Computed values

HSE06 ΔSCF on r2SCAN+rVV10 geometries gives a surface Al atom (bonded to 3 N, and to C of the adsorbate; 0.1 Å above the adsorbate-free surface's top heavy atom) beside the adsorbed product of the step ZnEt2 → ZnEt* + Et* on bare AlN(10$\bar{1}$0) surface (adsorbed at an areal density of 1.08/nm²) (remark: its lab check passed, but had no case like this; its calibration, in a metal, may not carry over; the product may have lower forms) a core-level Al 2p3/2 binding energy (from the vacuum level of the adsorbate-free surface, calibrated to one measured line) of 77.43 eV.

RPBE ΔSCF on r2SCAN+rVV10 geometries gives a surface Al atom (bonded to 9 Al, and to O of the adsorbate; 0.2 Å above the adsorbate-free surface's top heavy atom; one of 2 alike) beside intact adsorbed hexafluoroacetylacetone (enol) on clean (111) surface of aluminum (adsorbed at an areal density of 0.91/nm²) (remark: its lab check passed, but had no case like this) a core-level Al 2p3/2 binding energy (from the Fermi level, calibrated to one measured line) of 72.98 eV and a core-level Al 2p3/2 binding-energy shift (relative to the substrate's own line) of 0.34 eV.